Calculated properties

SCAN+rVV10 predicts that a Ti substitutional on Bi (site 2 of 3) in monoclinic Bi₃InSe₆ (bismuth indium selenide) (Cm) (site fraction 1/9) (remark: doubtful: it includes the strain energy of another functional's geometry) has a substitution energy of -2.05 eV. r2SCAN meta-GGA gives orthorhombic VMoGe₄ (vanadium molybdenum germanide) (Cmme) a lattice constant a of 4.654 Å, a lattice constant b of 8.194 Å, a lattice constant c of 9.297 Å, a density of 8.195 g/cm³, a mean distance to the nearest neighbour of 2.653 Å and a mean distance from Ge to its 10 nearest neighbours of 2.709 Å. WC predicts that a Bi substitutional on S in tetragonal SrCuSF (P4/nmm) (site fraction 1/8) (remark: doubtful) has a net spin moment of the cell of 0.004 μB and a largest spin moment on one atom of 0.000 μB. r2SCAN meta-GGA predicts that cubic IrPdCuGa intermetallic (F-43m) has a lattice constant a of 5.994 Å. BLYP gives a Mg substitutional on Ru in orthorhombic RuB₂ (site fraction 1/8) (remark: doubtful: it includes the strain energy of another functional's geometry) a substitution energy of 1.71 eV. MS1 predicts that a (010)-oriented surface of monoclinic La₃GaSi (lanthanum gallium silicide) (P2₁/m) (7.3 Å thin film) has a work function of 3.21 eV. HSEsol gives monoclinic Cu₂Ni₂Zn₄SiGe (P2/m) a theoretical band gap of 0.00 eV. HSE06 hybrid DFT predicts that a neutral Hf vacancy in HfZrO4 (I41md) (24-atom cell) has a mean outward shift of the defect site's first shell of neighbours of 0.018 Å and a largest shift of a host atom of 0.275 Å. r2SCAN meta-GGA gives a (110)-oriented surface of tetragonal Ti₈Ta intermetallic (I4/mmm) (18.4 Å thin film) a work function of 4.16 eV. DFT (PBEsol) predicts that SrRuGa (P4/nmm) (remark: without LO-TO splitting) has a top optical phonon of 248 cm-1. DFT (PBEsol) gives a (100)-oriented surface of tetragonal FePd₃ intermetallic (I4/mmm) (7.7 Å thin film) a work function of 4.88 eV. HSE06 hybrid DFT predicts that a (100)-oriented surface of tetragonal KLiS (potassium lithium sulfide) (P4/nmm) (17.1 Å thin film) has a mean distance to the nearest neighbour of 2.672 Å, a distance between the film's outermost nuclei of 15.24 Å and a shortest distance between two atoms of 2.348 Å. r2SCAN meta-GGA gives cubic MgSc₂In intermetallic (Fm-3m) a density of states within about 0.4 eV of the Fermi level of 0.736 states/eV per atom. r²SCAN+D3(BJ)-ATM+SOC predicts that the neutral Pd vacancy (5-fold site) in tetragonal La₂Pd₃AuAs₄ (lanthanum palladium gold arsenide) (P-4m2) (30-site supercell) has a density of states within about 0.4 eV of the Fermi level of 0.387 states/eV per atom. optB88-vdW gives the tetragonal La₅PSe₄ (110) surface (I4/mmm) (9.0 Å thin film) a work function of 2.73 eV. PET-MAD-S 1.6 (machine-learned potential) predicts that Ca3AuIn3Si2 (P-62m) has an energy of formation of -0.59 eV/atom. r²SCAN+rVV10 gives an Ag substitutional on Ni (next to 4 Co, 4 Fe and 4 Ni) in tetragonal MnFeCo₂Ni₄ intermetallic (P4mm) (site fraction 1/16) (remark: doubtful: it includes the strain energy of another functional's geometry) a substitution energy of 1.43 eV. SevenNet-0 (machine-learned potential) predicts that neutral interstitial Cs in tetragonal Cs₂BiCl₅ (cesium bismuth chloride) (I4mm) (vs. pure elements, 32 atoms/cell) has a defect formation energy of -2.41 eV. DFT-LDA predicts that a Hf substitutional on Zr in FeB-type ZrGe (site fraction 1/16) (remark: doubtful: it includes the strain energy of another functional's geometry) has a substitution energy of 0.35 eV. rVV10 predicts that the neutral As vacancy (next to 3 Ga and 1 In) in monoclinic InGa₃As₃Sb (Pm) (vs. pure elements, 32 atoms/cell) (remark: doubtful: it includes the strain energy of another functional's geometry) has a defect formation energy of 1.95 eV. DFT-LDA gives trigonal In₅GaSe₆ (indium gallium selenide) (P3m1) a theoretical gap between filled and empty levels of 0.132 eV. DFT (PBEsol) gives monoclinic CdHg₂Zn₂Te₅ (cadmium mercury zinc telluride) (Cm) a theoretical gap between filled and empty levels of 0.054 eV. DFT (PBEsol) gives TlGeSbBr6 (P312) an elastic constant C13 of 12.43 GPa, an elastic constant C33 of 14.19 GPa, an elastic constant C44 of 7.10 GPa, a Poisson's ratio (Hill average) of 0.355, a longitudinal speed of sound in a polycrystal of 2.192 km/s and a transverse speed of sound in a polycrystal of 1.038 km/s. DFT (PBEsol) gives hexagonal ScZrIn intermetallic (P6₃/mmc) a volume of 21.8 Å³/atom.